Simulation summary

Compound, Space group, System, Theory, Remark, Result
ZrAuZn2, Fm-3m, -, HSE06, -, computed energy gap 0.0 eV
hexagonal BaFe2H6, P6/mmm, "(10-11) surface plane, slab thickness = 6.2 Å", PBEsol+DMFT, -, largest long-lived d-shell local moment in the paramagnetic state 2.591 μ_B; maximum short-time (τ = 0) d-shell moment 2.767 μ_B
tetragonal HgS3Sn2, I4/mmm, "neutral tin on the sulfur site (Sn_S) (next to 4 Hg and 2 Sn), supercell size: 30 atoms", PBEsol, -, density of states within about 0.4 eV of the Fermi energy 0.251 states/eV per atom
orthorhombic Ag2GeS4Sr, Pmn21, -, PBEsol, -, me* 0.20 m0
monoclinic As4Ga4InN, Cm, "neutral arsenic on the gallium site (As_Ga) (site 4 of 4), 30-atom supercell, referenced to the pure elements", AM05, doubtful: it includes the strain energy of another functional's geometry, formation energy 2.1 eV
orthorhombic BiSc5Te4, Immm, "(010) surface plane, slab thickness = 5.8 Å", PBEsol, -, surface energy σ 0.3 J m⁻²
triclinic Al3AsIn3P5, P1, "neutral vacancy on the phosphorus sublattice (V_P) (site 4 of 5), 24-atom supercell, referenced to the pure elements", PBEsol, -, formation energy 3.0 eV
Ir4Rh5Ni, P4/mmm, "(110) surface, 3.8 Å film", r2SCAN, -, mean NN distance 2.520 Å; slab thickness between the outermost nuclei 1.842 Å; shortest interatomic contact 2.463 Å
rhombohedral AsCdNTh, R-3m, "neutral vacancy on the arsenic sublattice (V_As), supercell size: 32 atoms", r2SCAN+rVV10, "doubtful: the moment doesn't fit the electron count, so bands are partly filled on this k-mesh", total spin moment ms of the cell 0.533 μ_B; maximum local spin moment 0.046 μ_B
orthorhombic CsNa2P, Pmmn, "neutral hydrogen interstitial defect (H_i), 32-atom supercell, referenced to the pure elements", PBEsol, -, formation energy 0.3 eV
HfPt3Se8, -, two-dimensional structure, HISS, -, electron affinity (EA) 4.4 eV
MgZn5Se4Te2, P31m, -, PET-OMAD-S (machine-learned potential), -, enthalpy of formation -0.7 eV/atom
Ti2PdSi2, P4/mbm, -, HSE06, -, density of states within about 0.2 eV of the Fermi energy 0.341 states/eV per atom
RbYO2, R-3m, "Zr substituting for Y, 1 in 7", PBEsol, -, "length of lattice vector a 3.436 Å; unit-cell parameter c 19.31 Å; ⟨dNN⟩ (dopant site, 6-fold coordination) 2.162 Å; change in average atomic volume -1.653 %"
tetragonal AlMn3V2, P4/mmm, "(110) surface plane, slab thickness = 8.1 Å", r2SCAN, doubtful, surface energy σ 2.0 J m⁻²
monoclinic Se3Ti, P21/m, -, r2SCAN, doubtful: it includes the strain energy of another functional's geometry, enthalpy of formation -0.9 eV/atom
trigonal AgAu2SrZn2, P-3m1, "neutral vacancy on the strontium sublattice (V_Sr), supercell size: 36 atoms", HISS, doubtful, density of states within about 0.4 eV of the Fermi energy 0.321 states/eV per atom
tetragonal BaCa2OSb2Sr, I4mm, "(100) surface plane, slab thickness = 4.8 Å", PBEsol, -, surface energy σ 0.7 J m⁻²
CoPtCu2, P4mm, "(110) surface, 5.6 Å film", HISS, -, work function φ 4.8 eV
Li2BaSrSb2, P-3m1, "(11-20) surface, 9.7 Å film", HSE06, -, electron affinity (EA) 2.1 eV
hexagonal AlLa3MnS7, P63, "lutetium substituting for lanthanum (Lu_La), 1 of 6 replaced", PBEsol+DMFT, not the ground state, largest long-lived d-shell local moment in the paramagnetic state 4.698 μ_B; maximum short-time (τ = 0) d-shell moment 4.731 μ_B
tetragonal BaLa2O12SrTi4, I4/mmm, -, PBEsol, -, enthalpy of formation -3.3 eV/atom
Ti3VTe8, R-3m, "neutral N interstitial, 24-atom cell", GAM, -, density of states within about 0.4 eV of the Fermi energy 0.567 states/eV per atom; degree of spin polarisation around EF 24.93 %; total spin moment ms of the cell 2.514 μ_B; maximum local spin moment 1.743 μ_B
trigonal Al4CN3Zr8, P-3m1, "phosphorus substituting for nitrogen (P_N) (site 2 of 2), 1 of 9 replaced", SG4, doubtful: it includes the strain energy of another functional's geometry, substitution energy E_sub 2.0 eV
tetragonal LaPd4Se2, P42/mnm, "chlorine substituting for selenium (Cl_Se), 1 of 8 replaced", r2SCAN, -, "length of lattice vector a 7.845 Å; unit-cell parameter c 4.221 Å; ⟨dNN⟩ (dopant site, 6-fold coordination) 2.900 Å; change in average atomic volume 1.470 %"
tetragonal Au2MgY, P4/mmm, "(110) surface plane, slab thickness = 9.6 Å", MS0, -, work function φ 3.5 eV
cubic AuIn2, Fm-3m, "lutetium substituting for indium (Lu_In), 1 of 16 replaced", PBEsol+U+SOC, -, density of states within about 0.4 eV of the Fermi energy 0.354 states/eV per atom
hexagonal Cu3Pt, P63/mmc, "(0001) surface plane, slab thickness = 10.6 Å", r2SCAN+SOC, -, work function φ 5.1 eV
trigonal AuCoSn2, P-3m1, "iron substituting for cobalt (Fe_Co), 1 of 9 replaced", PET-OMat-S (machine-learned potential), -, substitution energy E_sub 0.5 eV
rhombohedral CrInO3, R-3, "neutral hydrogen interstitial defect (H_i), supercell size: 40 atoms", SCAN+rVV10, -, total spin moment ms of the cell 24.93 μ_B; maximum local spin moment 3.517 μ_B
Ag4Ga3, Cm, -, PBEsol, -, cell volume per atom 17 Å^3/atom
trigonal H6K2Si, -, -, PET-OMAD-S (machine-learned potential), -, minimum optical phonon frequency ω_min at the Γ point (imaginary modes negative) 108.7 cm⁻¹